formula & case & method & remark & result \\
\hline
Si(100)-2×1:H, with a single H on every dimer atom & reaction Si-H* + Ru(cymene)(chd) → Si-Ru(cymene)(chd·H)* (Ru(cymene)(chd) = (1,3-cyclohexadiene)(p-cymene)ruthenium), 1.18 nm² cell & r2SCAN+rVV10 & the path runs on past a lower product & length of the new H-C bond in the product 1.23 Å; length of the new Ru-Si bond in the product 2.44 Å \\
gas-phase reaction Al(C2H5)2Cl → Al(C2H5)Cl + C2H5 & - & a collision-limit estimate on r2SCAN-D4//PBE0-D3(BJ) with Lindemann falloff & not checked against measurements & log10 of an upper bound on the rate constant in s⁻¹ (300 °C, in 100 Pa of N2) -6.3 \\
gaseous Cu(SiH3)(dmap) & dmap: 1-dimethylamino-2-propoxide & ωB97X-D3(BJ) & - & dipole moment 4.93 D \\
diamond (C) & titanium substitutional, in its lowest form at each charge & DD-r2SCAN & - & lowest principal value of the elastic dipole (positive if it expands the crystal) (charge 0) 12.0 eV; middle principal value of the elastic dipole (positive if it expands the crystal) (charge 0) 43.5 eV; highest principal value of the elastic dipole (positive if it expands the crystal) (charge 0) 43.5 eV \\
polar o-ZrO2 with 3.12% of the cations replaced by Ca and 1.56% of the O sites left vacant as compensation & (111) film at -3% biaxial strain, one quasi-random Zr31CaO63 cell, uniform polarization reversal through the tetragonal structure & r2SCAN+rVV10 & not checked against measurements; the tetragonal structure is distorted; the reversed state isn't stable & barrier to reach the tetragonal phase 13.5 meV per formula unit \\
the gas-phase dissociation V(NEtMe)⁻ → V + NEtMe⁻ & - & ωB97M-V//ωB97X-D3(BJ) & not checked against measurements; a ground state's spin is unsure & dissociation energy at 0 K 2.84 eV \\
amorphous SiO2 with 4.1 OH per nm² & reaction O-H* + (O)2AlMe* → (O)3Al* + CH4 (later ligand exchange; following O-H* + AlMe3 → O-AlMe2* + CH4 and then O-H* + O-AlMe2* → (O)2AlMe* + CH4; the grafted Al is bonded to two O and one OH of the surface), 1.45 nm² cell & rev-vdW-DF2//r2SCAN+rVV10 & not checked against measurements; one patch of a glass that a learned potential made & reaction energy (to the separated products) 0.04 eV \\
SiH2 adsorbate on the clean (110) surface of molybdenum & coverage 0.89 per nm², intact & vdW-DF2 & at best metastable, as a reacted form is lower in r2SCAN+rVV10 & shortest bond from adsorbate Si to surface Mo 2.51 Å \\